DFT results

MS2 predicts that CsCl-type CsI has an effective mass of electrons of 0.31 mₑ. In experiments on it, the electron mass is 0.96 m_e (CsCl type, polaron mass).
GGA-PBE gives monoclinic GeZrO4 (space group #11) (+1% uniaxial strain parallel to [010]) an effective mass of electrons of 1.25 mₑ.
GGA-PBE gives rhombohedral bismuth indium gallium oxide BiInGa2O6 (space group #148) (ordered R-3 structure with 100% unlike-atom pairs) an effective mass of electrons of 0.74 mₑ.
GGA-PBE gives monoclinic magnesium zinc oxide Mg5Zn2O7 (space group #12) (-1.5% biaxial strain parallel to (100)) an effective mass of electrons of 0.30 mₑ.
rSCAN gives CdMgSSe (space group P3m1) (+1% biaxial strain in the (11-20) plane) an effective mass of electrons of 0.19 mₑ.
GGA-PBE gives cubic BaTiO3 an effective mass of electrons of 0.55 mₑ. Measurements on BaTiO3 (P4mm) find an electron mass of 6.5 m_e (n-type).
GGA-PBEsol predicts that a 2D form of GeSc2Te4 (+1.6% uniaxial strain along the shortest lattice vector) (remark: doubtful) has an effective mass of electrons of 1.32 mₑ.
GGA-PBEsol gives monoclinic ordered Ge0.25Si0.75O2 (space group #5) an effective mass of electrons of 0.59 mₑ.
r²SCAN+D3(BJ) gives Y2CdS4 thiospinel (-0.5% biaxial strain parallel to (001)) an effective mass of electrons of 0.26 mₑ.
GGA-PBEsol gives Sc4Se3Te3 (space group C2) (remark: doubtful) an effective mass of electrons of 1.51 mₑ.
DFT-LDA gives rhombohedral gallium bromide Ga4Br7 (space group #166) an effective mass of electrons of 0.45 mₑ.
GGA-PBEsol gives monoclinic CsRbGe2Br6 (space group #6) an effective mass of electrons of 0.57 mₑ.
DFT-LDA predicts that trigonal ordered MoSe0.25Te1.75 (space group #156) (remark: doubtful) has an effective mass of electrons of 0.52 mₑ.
AM05 gives defect chalcopyrite ZnGa2S4 (space group #82) (+2% biaxial strain parallel to (001)) an effective mass of electrons of 0.22 mₑ.
GGA-PBE gives LiLu4AlSe8 (space group F-43m) (+2.4% biaxial strain in the (110) plane, other dimensions held) an effective mass of electrons of 0.24 mₑ.
PBE+D3(BJ) predicts that trigonal ordered In0.25Ga0.75Se (space group #156) (-2% biaxial strain parallel to (0001)) has an effective mass of electrons of 0.11 mₑ.
GGA-PBE gives monoclinic potassium tantalum niobium oxide K3TaNb2O9 (space group #8) (-1% biaxial strain parallel to (100)) an effective mass of electrons of 0.45 mₑ.
GGA-PBE predicts that monoclinic SnCO4 (space group #12) has an effective mass of electrons of 0.51 mₑ.
GGA-PBEsol predicts that monoclinic TaNO (space group #12) (+0.8% biaxial strain parallel to (001)) has an effective mass of electrons of 1.19 mₑ.
GLLB-SC predicts that Mg2Cd2SeTe3 (space group Fmm2) has an effective mass of electrons of 0.16 mₑ.
PBEsol+D3(BJ) gives HgMg2SeTe2 (space group I-4m2) an effective mass of electrons of 0.10 mₑ.
GGA-PBEsol predicts that orthorhombic tantalum oxide Ta2O5 (space group #59) (+0.75% biaxial strain parallel to (001)) has an effective mass of electrons of 0.41 mₑ.
GGA-PBEsol gives cubic potassium manganese hydride KMnH3 (space group #221) an effective mass of electrons of 1.96 mₑ.
GGA-PBE predicts that tetragonal lead zirconium titanium oxide Pb2ZrTiO6 (space group #123) (remark: doubtful) has an effective mass of electrons of 0.75 mₑ.
GGA-PBEsol predicts that tetragonal barium calcium tungsten oxide BaCaW2O8 (space group #82) (cell parameters taken from BaSrW2O8) (remark: doubtful) has an effective mass of electrons of 1.99 mₑ.
r²SCAN+rVV10 gives SrAg4BaO4 (space group C2) an effective mass of electrons of 0.98 mₑ.
GGA-PBEsol predicts that tetragonal Mg2SnSiN4 (space group #82) has an effective mass of electrons of 0.26 mₑ.
GGA-PBE predicts that monoclinic scandium aluminum gallium nitride Sc4AlGaN6 (space group #12) (remark: doubtful) has an effective mass of electrons of 0.38 mₑ.
PBE+D3(BJ) gives MgHfO3 (space group P4mm) (on the lattice of MgTiO3) an effective mass of electrons of 0.39 mₑ.
GGA-PBE predicts that orthorhombic calcium lead hafnium oxide CaPbHf2O6 (space group #38) has an effective mass of electrons of 0.70 mₑ.
DFT-LDA gives a 2D form of Pb3SO6 an effective mass of electrons of 0.61 mₑ.
PW91 predicts that CdZnTe2 (space group P3m1) has an effective mass of electrons of 0.07 mₑ.